{"formula": "InGaZnO4 (amorphous, low density, 5.24 g/cm³)", "case": "In atom (neighbours O at 2.07, 2.11, 2.15, 2.16 and 2.21 Å; nearest metal Ga at 2.98 Å; 7.3 Å from the defect) at an O vacancy holding two H (charge +1; as one H on metal and a hydroxyl; the missing O was bonded to 1 In, 1 Ga and 1 Zn; nearest metals Ga at 1.7 Å, Zn at 2.0 Å, Zn at 2.9 Å, In at 3.0 Å and In at 3.6 Å)", "xc": "r2SCAN", "remark": "not checked against measurements; a learned potential made the glass; this method's Ga and In couplings were 30 to 70% too small in two measured radicals; the isotropic part lacks core polarization", "a_iso(¹¹⁵In) [MHz]": 100, "weakest principal hyperfine coupling to the indium-115 nucleus [MHz]": 99.0, "¹¹⁵In A-tensor principal value (middle by absolute value) [MHz]": 100, "A_max(¹¹⁵In) (hyperfine principal value of largest magnitude) [MHz]": 101}